Simulation summary

dangling bond on a Si atom bonded to three N, with Br added, near the interface of SiO₂ on Si₃N₄, 6.8 Å into the amorphous Si3N4 from interface 1 / HISS (remark: one site in one model; the site was built around H, so may be tight; a lower structure may be missing; not checked against measurements) / E_reaction (passivation, Br₂ reservoir) at E_F = E_midgap of amorphous Si₃N₄, negative for exothermic: -0.09 eV / ΔE_pass for HBr → passivated defect + 1/2 H₂, E_F at midgap of a-Si₃N₄ (negative = exothermic): 0.47 eV